PET-OMAD-S (machine-learned potential) gives a neutral Sb vacancy (site 2 of 2) in In3AsSb2 (space group P3m1) (24-atom cell, from the pure elements) an E_f of 2.1 eV.
DFT-LDA gives the neutral point defect Sn_Ge (site 1 of 2) in ordered Sn0.25Ge0.5Si0.25O2 (space group Cmm2) (24-atom cell, from the pure elements) (remark: doubtful: it includes the strain energy of another functional's geometry) an E_f of 0.3 eV.
GGA-PBEsol gives the neutral point defect V_Ge in ordered Ge1.5Si1.5N4 (space group R3) (28-atom cell, from the pure elements) an E_f of 8.5 eV.
GGA-PBE gives the neutral point defect V_C in rhodochrosite (manganous carbonate) (space group R-3c) (40-atom cell, from the pure elements) an E_f of 3.3 eV.
SevenNet-0 (machine-learned potential) predicts that the neutral point defect V_P (site 4 of 5) in ordered In0.4Ga0.4Al0.2P (space group Cm) (30-atom cell, from the pure elements) has an E_f of 1.4 eV.
r²SCAN gives the neutral point defect v_Nb (6-fold site) in Ta3Nb2VN6 (space group P3) (36-atom cell, from the pure elements) (remark: doubtful: it includes the strain energy of another functional's geometry) an E_f of 4.8 eV.
r²SCAN gives the neutral point defect V_P (next to 1 Al, 1 Ga and 2 In) in InGaAlP3 (space group Cm) (under +1.6% of biaxial strain in the (100) plane (on the ordered crystal's own axes), 36-atom cell, from the pure elements) (remark: doubtful: it includes the strain energy of another functional's geometry) an E_f of 3.4 eV.
GGA-PBE gives the neutral point defect V_Li (next to 6 Li and 4 N) in Li16Nb2N8O (space group R-3) (27-atom cell, from the pure elements) an E_f of 2.7 eV.
r²SCAN gives the neutral point defect V_Pt (4-fold site) in Pt3ZnO6 (space group Cmmm) (30-atom cell, from the pure elements) an E_f of 3.0 eV.
RPBE gives a neutral O vacancy (site 2 of 6) in Hf3ZrO8 (space group Amm2) (24-atom cell, from the pure elements) (remark: doubtful: it includes the strain energy of another functional's geometry) an E_f of 5.6 eV.
MACE-MPA-0 (machine-learned potential) predicts that the neutral point defect V_Cu in PtCuAl3 (space group P3m1) (30-atom cell, from the pure elements) has an E_f of 0.8 eV.
MACE-MPA-0 (machine-learned potential) gives the neutral point defect V_Co in Na2MnCoAs2 (space group P-4m2) (24-atom cell, from the pure elements) an E_f of 0.8 eV.